With r2SCAN+SOC, we obtain for W3NbSe5Te3 (space group P3m1, No. 156) (-1.5% [0001] uniaxial strain) a density of states within about 0.4 eV of the Fermi energy of 0.245 states/eV per atom.

With PET-OMAD-S (machine-learned potential), we obtain for Pb5Ge6C (space group Pm, No. 6) (remark: doubtful: it relaxed to a cell whose proportions differ from the given one's by over 8%) a B_0 of 37 GPa.

Calculations on CuPt4Cr3 (space group P4/mmm, No. 123) with PBEsol+DMFT (remark: not the ground state) yield a long-time d-shell moment in the paramagnet (maximum over sites) of 1.843 Bohr magnetons, a largest instantaneous d-shell moment m_inst of 2.713 Bohr magnetons and a QP mass enhancement of 2.640.

With GGA-PBEsol, we obtain for V2NbTaGeSi (space group Pm, No. 6) a heat of formation of -0.56 eV atom⁻¹.

With LAK, we obtain for TiTaHf2O8 (space group C222, No. 21) a net magnetization of 0.08 μB per atom.

Calculations on GaTi4C3 MAX phase (-2% equibiaxial strain in (0001)) with GGA-PBEsol yield an average volume per atom of 11.3 A^3/atom.

With GGA-PBEsol, we obtain for Sn2PbBaO6 (space group P4/mmm, No. 123) a calculated direct band gap of 1.926 eV.

Calculations on CrV4Se4 (space group I4/m, No. 87) with PET-OMat-S (machine-learned potential) yield a B_0 of 55 GPa.

Calculations on SbSe2 (space group Pa-3, No. 205) with mBEEF yield a density of states within about 0.4 eV of the Fermi energy of 0.820 states/eV per atom.

Calculations on BaAl4O7 (space group C2/c) (+2.4% uniaxial strain along [001]) with rigid-ion Morse (force field) yield an average volume per atom of 13.3 A^3/atom.

Calculations on Co3RhN (space group Pm-3m, No. 221) with r2SCAN meta-GGA yield a B_0 of 244 GPa.

Calculations on MnPbC2O6 (space group R-3m, No. 166) with HSE06 hybrid DFT yield a largest atomic spin magnetic moment of 4.601 Bohr magnetons.